First-principles data

Q: What does LAK on r2SCAN geometries give for an O atom (bonded to 1 In and 2 Zn; to 2 In and 2 Zn without the defect; 3.00 Å from the defect) at an O vacancy holding one H (charge -1; as H on metal; the missing O was bonded to 4 Zn; nearest metals Zn at 1.7 Å, Zn at 1.7 Å, Zn at 1.9 Å, Zn at 2.3 Å and Zn at 3.2 Å) in a-InZnO (In:Zn = 1:2) (remark: such values missed their lab check; a learned potential made the glass; it may ionize in a larger cell; metals trap two of the electrons, and in HSE06 such forms are almost never as stable as charge +1)?
A: The nuclear quadrupole coupling constant C_Q of ¹⁷O is -2.39 MHz.

Task: estimate the HSE06 on r2SCAN geometries result for an O atom (bonded to 1 In, 1 Ga and 1 Zn; 3.17 Å from the defect) at an O vacancy (charge 0; the missing O was bonded to 1 In and 2 Ga; nearest metals Ga at 1.6 Å, Ga at 1.6 Å, In at 2.9 Å, Ga at 3.1 Å and Zn at 3.1 Å) in a-In–Ga–Zn–O with cation ratio In:Ga:Zn = 1:2:1 (remark: such values missed their lab check; a learned potential made the glass).
Answer: nuclear quadrupole coupling constant C_Q of ¹⁷O 5.48 MHz

Q: What does HSE06 on r2SCAN geometries give for an O atom (bonded to 1 In, 1 Ga and 2 Zn; to 1 In, 1 Ga and 1 Zn without the defect; 3.55 Å from the defect) at an O vacancy with one H 3.5 Å away (charge -1; as H on metal; the missing O was bonded to 2 In and 1 Ga; the metals nearest to the vacant site are In at 1.7 Å, In at 1.8 Å, In at 2.1 Å, In at 3.0 Å and In at 3.6 Å) in a-In–Ga–Zn–O with cation ratio In:Ga:Zn = 4:1:1 (remark: such values missed their lab check; a learned potential made the glass; it may ionize in a larger cell; metals trap two of the electrons, and in HSE06 such forms are almost never as stable as charge +1)?
A: The nuclear quadrupole coupling constant C_Q of ¹⁷O is 2.69 MHz.

Task: estimate the HSE06 on r2SCAN geometries result for an O atom (bonded to 3 In and 1 Ga at 1.91 to 2.39 Å) in amorphous In-Ga-Zn oxide (In:Ga:Zn = 2:3:1) (defect-free, quenched sample 5) (remark: such values missed their lab check; a learned potential made the glass; the sign means little, as η is near 1).
Answer: nuclear quadrupole coupling constant C_Q of ¹⁷O 4.07 MHz

Q: What does HSE06 on r2SCAN geometries give for an O atom (bonded to 3 Ga; 3.52 Å from the defect) at an O vacancy holding one H (charge -1; as H on metal; the missing O was bonded to 3 Ga; nearest metals Ga at 1.6 Å, Ga at 1.7 Å, Ga at 2.2 Å, Ga at 3.2 Å and Ga at 3.3 Å) in a-GaZnO (Ga:Zn = 5:1) (remark: such values missed their lab check; a learned potential made the glass; metals trap two of the electrons)?
A: The nuclear quadrupole coupling constant C_Q of ¹⁷O is 6.17 MHz.

Task: estimate the HSE06 on r2SCAN geometries result for an O atom (bonded to 1 In, 1 Ga and 2 Zn at 1.84 to 2.26 Å) in a-In–Ga–Zn–O with cation ratio In:Ga:Zn = 1:1:2 (quenched sample no. 8, free of defects) (remark: such values missed their lab check; a learned potential made the glass).
Answer: nuclear quadrupole coupling constant C_Q of ¹⁷O -1.72 MHz

Q: What does HSE06 on r2SCAN geometries give for an O atom (bonded to 2 Ga and 1 Zn; 2.98 Å from the defect) at an O vacancy holding two H (charge +2; as one H on metal and a hydroxyl; the missing O was bonded to 1 Ga and 2 Zn; nearest metals Ga at 1.7 Å, Zn at 2.1 Å, Zn at 2.1 Å, Zn at 2.9 Å and Zn at 3.8 Å) in a-GaZnO (Ga:Zn = 1:1) (remark: such values missed their lab check; a learned potential made the glass)?
A: The nuclear quadrupole coupling constant C_Q of ¹⁷O is 4.89 MHz.

Q: What does r²SCAN give for an O atom (bonded to 2 In and 2 Zn at 1.93 to 2.25 Å) in a-In–Ga–Zn–O with cation ratio In:Ga:Zn = 2:1:2 (quenched sample no. 6, free of defects) (remark: such values missed their lab check; a learned potential made the glass)?
A: The nuclear quadrupole coupling constant C_Q of ¹⁷O is 2.07 MHz and the quadrupole asymmetry parameter η is 0.17.

Task: estimate the HSE06 on r2SCAN geometries result for an O atom (bonded to 2 In and 2 Zn; 3.62 Å from the defect) at an O vacancy with one H 4.4 Å away (charge +1; as H on metal; the missing O was bonded to 2 Ga and 1 Zn; the metals nearest to the vacant site are Ga at 1.8 Å, Ga at 2.0 Å, Zn at 2.7 Å, Zn at 2.9 Å and Zn at 3.2 Å) in amorphous InGaZnO4 (cooled at 3 K/ps) (remark: such values missed their lab check; a learned potential made the glass).
Answer: nuclear quadrupole coupling constant C_Q of ¹⁷O -1.56 MHz

Q: What does LAK on r2SCAN geometries give for an O atom (bonded to 2 Ga and 1 Zn; 3.35 Å from the defect) at an O vacancy (charge +2; the missing O was bonded to 2 Ga and 1 Zn; nearest metals Zn at 1.9 Å, Ga at 2.5 Å, Ga at 2.8 Å, Ga at 2.8 Å and Ga at 3.2 Å) in a-GaZnO (Ga:Zn = 2:1) (remark: such values missed their lab check; a learned potential made the glass)?
A: The nuclear quadrupole coupling constant C_Q of ¹⁷O is 4.64 MHz.

Q: What does r²SCAN give for an O atom (bonded to 1 In and 2 Ga; 2.92 Å from the defect) at interstitial H (charge -1; as H on metal; nearest metals Ga at 1.5 Å, Ga at 3.0 Å, Ga at 3.0 Å, Ga at 3.2 Å and Ga at 3.3 Å) in a-InGaO (In:Ga = 1:5) (remark: such values missed their lab check; a learned potential made the glass; usually not the lowest form at this charge)?
A: The nuclear quadrupole coupling constant C_Q of ¹⁷O is 4.55 MHz and the quadrupole asymmetry parameter η is 0.29.

Q: What does HSE06 on r2SCAN geometries give for an O atom (neighbours Ga at 1.96 Å (which has 5 O), In at 2.15 Å (5 O), In at 2.21 Å (4 O), In at 2.31 Å (6 O); 2.65 Å from the defect) at an O vacancy holding one H (charge +1; as H on metal; the missing O was bonded to 2 In and 1 Ga; nearest metals Ga at 1.7 Å, In at 2.2 Å, In at 2.3 Å, In at 3.6 Å and In at 3.7 Å) in a-InGaO (In:Ga = 1:1) (remark: such values missed their lab check; a learned potential made the glass)?
A: The nuclear quadrupole coupling constant C_Q of ¹⁷O is -2.68 MHz and the quadrupole asymmetry parameter η is 0.83.

Q: What does r²SCAN give for an O atom (bonded to 2 In and 1 Ga; 3.40 Å from the defect) at an O vacancy (charge +2; the missing O was bonded to 3 In; nearest metals In at 2.4 Å, In at 2.5 Å, In at 3.0 Å, Zn at 3.1 Å and In at 3.2 Å) in a-In–Ga–Zn–O with cation ratio In:Ga:Zn = 3:1:1 (remark: such values missed their lab check; a learned potential made the glass)?
A: The nuclear quadrupole coupling constant C_Q of ¹⁷O is 5.49 MHz and the quadrupole asymmetry parameter η is 0.29.

Q: What does r²SCAN give for an O atom (bonded to 2 In and 2 Zn; 2.75 Å from the defect) at an O vacancy (charge 0; the missing O was bonded to 1 In and 3 Zn; nearest metals In at 1.8 Å, Zn at 1.9 Å, Zn at 2.1 Å, Zn at 2.7 Å and Zn at 3.7 Å) in a-In–Ga–Zn–O with cation ratio In:Ga:Zn = 5:1:6 (remark: such values missed their lab check; a learned potential made the glass)?
A: The nuclear quadrupole coupling constant C_Q of ¹⁷O is -1.94 MHz and the quadrupole asymmetry parameter η is 0.87.

Task: estimate the r²SCAN result for an O atom (bonded to 1 In and 2 Ga at 1.87 to 2.07 Å) in a-In–Ga–Zn–O with cation ratio In:Ga:Zn = 3:2:1 (quenched sample no. 3, free of defects) (remark: such values missed their lab check; a learned potential made the glass; the sign means little, as η is near 1).
Answer: nuclear quadrupole coupling constant C_Q of ¹⁷O -4.78 MHz and quadrupole asymmetry parameter η 0.90

Task: estimate the LAK on r2SCAN geometries result for an O atom (bonded to 4 In; 3.04 Å from the defect) at an O vacancy with one H 2.8 Å away (charge -1; as H on metal; the missing O was bonded to 2 In and 1 Zn; the metals nearest to the vacant site are In at 1.8 Å, Zn at 1.9 Å, In at 2.5 Å, Zn at 2.7 Å and In at 3.6 Å) in amorphous In-Zn oxide (In:Zn = 5:1) (remark: such values missed their lab check; a learned potential made the glass; it may ionize in a larger cell; metals trap two of the electrons, and in HSE06 such forms are almost never as stable as charge +1).
Answer: nuclear quadrupole coupling constant C_Q of ¹⁷O 3.83 MHz

Task: estimate the HSE06 on r2SCAN geometries result for an O atom (bonded to 2 In and 1 Ga; 3.91 Å from the defect) at interstitial H (charge +1; as a hydroxyl; nearest metals In at 2.4 Å, In at 2.6 Å, In at 2.6 Å, In at 2.8 Å and In at 2.9 Å) in amorphous In-Ga oxide (In:Ga = 3:1) (remark: such values missed their lab check; a learned potential made the glass).
Answer: nuclear quadrupole coupling constant C_Q of ¹⁷O 5.83 MHz

Task: estimate the LAK on r2SCAN geometries result for an O atom (bonded to 3 In and 1 Zn; 3.08 Å from the defect) at an O vacancy holding one H (charge -1; as H on metal; the missing O was bonded to 3 In; nearest metals In at 1.8 Å, In at 2.1 Å, In at 2.7 Å, In at 3.5 Å and In at 3.6 Å) in a-InZnO (In:Zn = 2:1) (remark: such values missed their lab check; a learned potential made the glass; it may ionize in a larger cell; metals trap two of the electrons, and in HSE06 such forms are almost never as stable as charge +1).
Answer: nuclear quadrupole coupling constant C_Q of ¹⁷O -1.83 MHz

Q: What does r²SCAN give for an O atom (bonded to 3 Zn; to 1 In and 3 Zn without the defect; 1.69 Å from the defect) at interstitial H (charge -1; as a hydroxyl; nearest metals Zn at 2.5 Å, Zn at 2.6 Å, Zn at 2.6 Å, Zn at 2.7 Å and In at 2.7 Å) in a-InZnO (In:Zn = 1:5) (remark: such values missed their lab check; a learned potential made the glass; it may ionize in a larger cell; metals trap two of the electrons, and in HSE06 such forms are almost never as stable as charge +1; includes a lasting rearrangement of the glass)?
A: The nuclear quadrupole coupling constant C_Q of ¹⁷O is 2.48 MHz and the quadrupole asymmetry parameter η is 0.66.

Q: What does r²SCAN give for an O atom (bonded to 2 Ga and 2 Zn; 3.40 Å from the defect) at interstitial H (charge +1; as a hydroxyl; nearest metals Ga at 2.5 Å, Zn at 2.6 Å, Zn at 2.7 Å, Ga at 2.8 Å and Zn at 3.0 Å) in a-GaZnO (Ga:Zn = 1:2) (remark: such values missed their lab check; a learned potential made the glass; includes a lasting rearrangement of the glass)?
A: The nuclear quadrupole coupling constant C_Q of ¹⁷O is 3.15 MHz and the quadrupole asymmetry parameter η is 0.72.

Q: What does HSE06 on r2SCAN geometries give for an O atom (bonded to 3 In and 1 Zn; 2.74 Å from the defect) at an O vacancy holding one H (charge +1; as H on metal; the missing O was bonded to 2 In and 2 Zn; nearest metals Zn at 1.8 Å, In at 2.0 Å, In at 2.5 Å, Zn at 2.7 Å and In at 3.5 Å) in a-In–Ga–Zn–O with cation ratio In:Ga:Zn = 2:1:3 (remark: such values missed their lab check; a learned potential made the glass; the sign means little, as η is near 1)?
A: The nuclear quadrupole coupling constant C_Q of ¹⁷O is -1.07 MHz.

Q: What does HSE06 on r2SCAN geometries give for an O atom (bonded to 2 In and 1 Ga at 1.82 to 2.07 Å) in amorphous In-Ga oxide (In:Ga = 2:1) (defect-free, quenched sample 4) (remark: such values missed their lab check; a learned potential made the glass)?
A: The nuclear quadrupole coupling constant C_Q of ¹⁷O is 5.32 MHz.

Q: What does r²SCAN give for an O atom (bonded to 3 Ga; 2.66 Å from the defect) at an O vacancy holding two H (charge +2; as one H on metal and a hydroxyl; the missing O was bonded to 3 Ga; nearest metals Ga at 1.8 Å, Ga at 1.9 Å, Ga at 2.3 Å, Ga at 3.0 Å and Ga at 3.7 Å) in non-crystalline Ga₂O₃ (remark: such values missed their lab check; a learned potential made the glass)?
A: The nuclear quadrupole coupling constant C_Q of ¹⁷O is 5.74 MHz and the quadrupole asymmetry parameter η is 0.64.

Q: What does r²SCAN give for an O atom (bonded to 2 In and 1 Ga; 3.91 Å from the defect) at interstitial H (charge +1; as a hydroxyl; nearest metals In at 2.7 Å, Zn at 2.9 Å, In at 3.0 Å, Zn at 3.0 Å and In at 3.0 Å) in a-In–Ga–Zn–O with cation ratio In:Ga:Zn = 2:2:1 (remark: such values missed their lab check; a learned potential made the glass; includes a lasting rearrangement of the glass)?
A: The nuclear quadrupole coupling constant C_Q of ¹⁷O is 5.63 MHz and the quadrupole asymmetry parameter η is 0.50.

Task: estimate the r²SCAN result for an O atom (bonded to 2 Ga and 1 Zn at 1.83 to 1.99 Å) (the higher in coupling of 2 such) in a-In–Ga–Zn–O with cation ratio In:Ga:Zn = 1:4:1 (quenched sample no. 7, free of defects) (remark: such values missed their lab check; a learned potential made the glass).
Answer: nuclear quadrupole coupling constant C_Q of ¹⁷O 6.29 MHz and quadrupole asymmetry parameter η 0.60

Task: estimate the r²SCAN result for an O atom (bonded to 1 In and 3 Zn; 3.92 Å from the defect) at an O vacancy holding one H (charge -1; as H on metal; the missing O was bonded to 1 In and 3 Zn; nearest metals Zn at 1.3 Å, In at 2.0 Å, Zn at 2.1 Å, Zn at 2.3 Å and Zn at 3.1 Å) in amorphous In-Zn oxide (In:Zn = 1:3) (remark: such values missed their lab check; a learned potential made the glass; it may ionize in a larger cell; metals trap two of the electrons, and in HSE06 such forms are almost never as stable as charge +1).
Answer: nuclear quadrupole coupling constant C_Q of ¹⁷O -2.33 MHz and quadrupole asymmetry parameter η 0.15

Q: What does HSE06 on r2SCAN geometries give for an O atom (bonded to 1 Ga and 2 Zn; 3.22 Å from the defect) at an O vacancy (charge 0; the missing O was bonded to 1 Ga and 3 Zn; nearest metals Ga at 1.6 Å, Zn at 1.6 Å, Zn at 2.1 Å, Zn at 2.4 Å and Ga at 3.4 Å) in a-In–Ga–Zn–O with cation ratio In:Ga:Zn = 1:3:6 (remark: such values missed their lab check; a learned potential made the glass)?
A: The nuclear quadrupole coupling constant C_Q of ¹⁷O is 5.03 MHz.

Q: What does r²SCAN give for an O atom (bonded to 3 Ga; 2.44 Å from the defect) at an O vacancy with two H 3.5 and 4.1 Å away (charge 0; as two H on metals; the missing O was bonded to 1 In and 2 Ga; the metals nearest to the vacant site are Ga at 2.0 Å, In at 2.0 Å, Ga at 2.3 Å, In at 3.0 Å and In at 3.5 Å) in a-InGaO (In:Ga = 1:2) (remark: such values missed their lab check; a learned potential made the glass)?
A: The nuclear quadrupole coupling constant C_Q of ¹⁷O is 3.99 MHz and the quadrupole asymmetry parameter η is 0.63.

Q: What does r²SCAN give for an O atom (bonded to 3 In; 2.64 Å from the defect) at interstitial H (charge -1; as H on metal; nearest metals In at 1.7 Å, In at 2.2 Å, In at 2.6 Å, In at 2.8 Å and In at 2.9 Å) in amorphous In2O3 (remark: such values missed their lab check; a learned potential made the glass; usually not the lowest form at this charge)?
A: The nuclear quadrupole coupling constant C_Q of ¹⁷O is 3.39 MHz and the quadrupole asymmetry parameter η is 0.49.

Q: What does LAK on r2SCAN geometries give for an O atom (bonded to 1 Ga and 3 Zn; 3.16 Å from the defect) at an O vacancy (charge +2; the missing O was bonded to 4 Zn; nearest metals Zn at 1.9 Å, Zn at 2.0 Å, Zn at 2.3 Å, Zn at 2.4 Å and Ga at 2.9 Å) in a-GaZnO (Ga:Zn = 1:5) (remark: such values missed their lab check; a learned potential made the glass)?
A: The nuclear quadrupole coupling constant C_Q of ¹⁷O is 4.70 MHz.